K2P2S6 (space group Immm, No. 71); diffusion Monte Carlo on cohesion (with LDA's fixed nodes); cohesive energy by diffusion Monte Carlo 3.38 eV per atom